## α-cristobalite SiO2(101) with 4.9 single silanols per nm², C atom (in C10H23MoN3; bonded to 2 H and N) of the adsorbed product of the step O-Mo(NtBu)2(NMe2)* + O → O-Mo(NtBu)2(NMeCH2)* + OH (earlier: Mo(NtBu)2(NMe2)2 binds at O-H and loses NMe2 as HNMe2), coverage 0.61 per nm²
r2SCAN on r2SCAN+rVV10 geometries results
remark: the product may have lower forms
ground-state QTAIM charge of C: 0.58 e
ground-state spin moment localized on C: 0.17 Bohr magnetons

## gas-phase reaction Nb(NMe2)5 → Nb(NMe2)4 + NMe2
a collision-limit estimate on PBE0-D3(BJ) results
remark: not checked against measurements
upper limit of log10 k∞ (k∞ in s⁻¹) at 200 °C: -1.2
upper limit of log10 k∞ (k∞ in s⁻¹) at 300 °C: 2.5
upper limit of log10 k∞ (k∞ in s⁻¹) at 400 °C: 5.1

## the gas-phase dissociation XeF2⁺ → XeF⁺ + F
ωB97M-V//ωB97X-D3(BJ) results
remark: not checked against measurements
energy of dissociation at 0 K: 0.44 eV

## bare Al(111), Mo atom (in Cl2MoO; bonded to O and 2 Cl, and to 3 Al of the surface) of the adsorbed product of the step MoO2Cl2 → MoOCl2* + O*, coverage 0.91 per nm²
r2SCAN ΔSCF on r2SCAN+rVV10 geometries results
remark: not checked against measurements; the product may have lower forms; about the mean of a spin-split line; less sure for a transition metal in a compound
EB(Mo 3d5/2) + Φ(adsorbate-free surface) − EB(Mo 3d5/2, Mo bonded to 2 O and 2 Cl in MoO2Cl2 gas): -7.17 eV
ΔE_initial(Mo 3d5/2) relative to Mo bonded to 2 O and 2 Cl in MoO2Cl2(g), after adding the work function Φ of the adsorbate-free surface: -3.10 eV
final-state (screening) part of the Mo 3d5/2 shift (relative to Mo bonded to 2 O and 2 Cl in gaseous MoO2Cl2, after adding the adsorbate-free surface's work function): -4.07 eV